Simulation summary

Within DFT (LDA), HfRu2IrO8 (P2/m) is found to have a density of states within about 0.4 eV of the Fermi level of 0.546 states/eV per atom. Within vdW-DF-cx, MgHgSe2 (P3m1) (-1.5% uniaxial strain along [1-100]) is found to have an energy relative to the unstrained cell of 0.703 meV/atom and a uniaxial stress, positive in tension of -0.475 GPa. Within MACE-MPA-0 (machine-learned potential), BaCaHf2O6 (Pmm2) is found to have a formation energy of -3.47 eV per atom. CoNiAl (I4mm) (-1.5% uniaxial deformation along [110]) was studied in DFT-PBE, where its mean transverse strain equals 0.514 %. MgPbO$_2$ (P4mm) (lattice fixed to that of MgSnO$_2$) was studied in DFT (LDA), where its mean electron effective mass equals 0.35 electron masses. Within DFT-PBE, NaCuSe (P4/nmm) (+1.6% biaxial strain parallel to (110)) is found to have a lowest optical phonon at the zone centre (negative if imaginary) of 40.67 cm⁻¹. Al4PAs3 (Pmm2) (+3% biaxial strain in the (001) plane) was studied in DFT-PBEsol, where its mean electron effective mass equals 0.35 electron masses. Within PBE+D3(BJ), ordered GaTe₀.₂₅Se₀.₂₅S₀.₅ (No. 156) (+1% uniaxial strain along [1-100]) is found to have an energy relative to the unstrained cell of 0.581 meV/atom and a uniaxial stress, positive in tension of 0.832 GPa. Hg$_2$ZnTe$_3$ (C2) (+1% biaxial strain parallel to (100)) was studied in DFT-r2SCAN, where its calculated smallest direct gap equals 1.228 eV. Within r2SCAN+rVV10, PtSeTe (P3m1) (at p = 2 GPa) is found to have a lowest optical phonon at the zone centre (negative if imaginary) of 130.3 cm⁻¹. Within DFT-PBE, Be$_2$YNbSi$_2$ (P$\bar{3}$m1) (+2% biaxial strain parallel to (0001), zero out-of-plane strain) is found to have a density of states within about 0.2 eV of the Fermi level of 0.220 states/eV per atom. Within DFT-r2SCAN, Cd3S2Se (Cm) is found to have a lattice constant a of 15.57 Å, a lattice constant b of 4.226 Å, a lattice constant c of 10.05 Å, a density of 5.001 g/cm³, a mean distance to the nearest neighbour of 2.567 Å and a β of the conventional cell of 105.2 °. Within DFT-PBE, Pb$_6$SeS$_5$ (C2/m) (+0.75% biaxial strain parallel to (010)) is found to have a longest distance from S to its first shell of neighbours of 3.059 Å and a strain normal to the (010) plane of -0.551 %. rhombohedral cesium germanium bromide (R3m) (+1% biaxial strain parallel to (0001)) was studied in PET-OMAD-S (machine-learned potential), where its energy relative to the unstrained cell equals 0.576 meV/atom and its mean in-plane stress, positive in tension equals 0.268 GPa. Bi$_2$Sb$_2$Se$_3$STe$_2$ (Pm) ([100]–[010] shear strain: +1.5%) was studied in PET-OMAD-S+D3(BJ) (machine-learned potential), where its energy relative to the unstrained cell equals 0.481 meV/atom and its shear stress equals 0.398 GPa. Within DFT-PBEsol, lithium iron nitride (Li$_3$FeN$_2$) (Ibam) (+0.5% uniaxial deformation along [010]) is found to have a density of states within about 0.4 eV of the Fermi level of 0.371 states/eV per atom, a spin polarisation near the Fermi level of -32.16 %, a largest spin moment on one atom of 0.621 μB, an energy relative to the unstrained cell of 0.067 meV/atom and a uniaxial stress, positive in tension of 1.193 GPa.